With r2SCAN, we obtain for tetragonal Ti5S4 (I4/m) a states at the Fermi level of 0.82 per eV per atom.